First-principles data

formula, system, method, remark, ¹⁷O quadrupolar coupling constant C_Q [MHz]
non-crystalline InGaZnO₄, "O atom (bonded to 1 Ga and 2 Zn; 3.16 Å from the defect) at interstitial H (charge -1; as a hydroxyl; nearest metals Ga at 2.6 Å, Zn at 2.6 Å, Zn at 2.7 Å, In at 3.0 Å and Ga at 3.2 Å)", HSE06 on r2SCAN geometries, "such values missed their lab check; a learned potential made the glass; it may ionize in a larger cell; metals trap two of the electrons, and in HSE06 such forms are almost never as stable as charge +1; includes a lasting rearrangement of the glass", 4.73